At the LDA level, a neutral Cd vacancy in CdZnSe2 (P-4m2) (32-atom cell) (remark: doubtful: the moment doesn't fit the electron count, so bands are partly filled on this k-mesh) shows a net spin magnetization integrated over the cell of 0.797 Bohr magnetons and a max. atomic spin moment m_s of 0.121 Bohr magnetons.
According to HSE06@PBE, CdZnS₂(112̄0) surface (R3m) (slab thickness = 6.0 Å) has an ionization potential (IP) of 6.71 eV.
According to PBE, a neutral Cu vacancy defect (site 1 of 3) in AuCuSn₂ (R3) (relative to the pure elements, supercell of 24 atoms) has an E_form of 0.23 eV.
At the PBE+D3(BJ) level, a neutral Mn vacancy defect in MnBi₂Te₄ (R3̄m) (relative to the pure elements, supercell of 28 atoms) shows an E_form of 0.51 eV.
According to HSE06, Zn₂SO (P4̄m2) has a calculated E_gap of 1.77 eV. Experiment gives ZnO0.5S0.5 (alloy) a band gap of 2.6 eV (film).
At the PBE level, the (001) surface of MnTe2 (Fd-3m) (5.5 Å film) shows a surface energy of 0.32 J/m².
At the revTPSS level, a Br-for-S substitution (site 2 of 2) in In₂S₂Se (Cc) (doped with 25% bromine) (remark: doubtful) shows a D(E) averaged from about 0.4 eV below to about 0.4 eV above E_F of 0.312 states/eV per atom.
According to r2SCAN, the (110) surface of FeCoPd2 (Pmmm) (6.6 Å film) has a calculated E_gap of 0.00 eV.
According to WC, the (11-20) surface of Cd2PCl (R3m) (10.8 Å film) has a calculated direct band gap of 0.837 eV.
At the PBE level, In₃Al₂As₂Sb₃(100) surface (Imm2) (slab thickness = 8.9 Å) shows an electron affinity (EA) of 3.99 eV.
According to PBE, In₂B (Pnnm) has a heat of formation of 0.61 eV atom⁻¹.
At the r2SCAN level, Ca₂SiCO₆ (R32) shows a calculated largest spacing between adjacent energy levels near the Fermi level of 4.517 eV and a calculated energy separation between the highest filled and lowest empty states of 4.517 eV.
According to r2SCAN, a substitutional Nb atom in Cu (copper) (1 in every 27 substituted) has a ΔE_sub of 1.58 eV.
According to GFN1-xTB (tight binding), Mo₂WS₆ (Cm) (remark: doubtful: it relaxed to a cell whose proportions differ from the given one's by over 8%) has a formation energy referenced to the R3m phases of MoS₂ and WS₂ of -24.24 meV/atom.
According to GFN1-xTB (tight binding), Ge₃C (P4̄m2) has a volume per atom of 18.3 Å3/atom.
According to PBE, a S-for-C substitution (next to 4 Nb and 2 Sc) in Sc₂Nb₂BC (Cm) (1 in every 4 substituted) has a ΔE_sub of -1.15 eV.